Calculated properties

Mn6SnBi [P-6m2], -3% biaxial strain in the (11-20) plane, other dimensions held by PBE → mean nearest-neighbour distance 2.498 angstrom, distance from tin to the closest atom in its first coordination shell 2.711 angstrom, distance from Sn to its farthest first-shell neighbor 2.772 angstrom
orthorhombic molybdenum monocarbide (MoC) [Cmcm], in the MoB lattice by r2SCAN → mean nearest-neighbour distance 2.023 angstrom, average distance from the C site to its 2 nearest neighbors 2.114 angstrom
rhombohedral NbTiCN [R3m], in the ZrNbCN lattice by PBEsol → mean nearest-neighbour distance 2.230 angstrom, average distance from the Ti site to its 6 nearest neighbors 2.241 angstrom
GeSi5 [C2/m], +2% uniaxial strain along [010], other dimensions held by PBEsol → mean nearest-neighbour distance 2.367 angstrom, distance from silicon to the closest atom in its first coordination shell 2.353 angstrom, distance from Si to its farthest first-shell neighbor 2.417 angstrom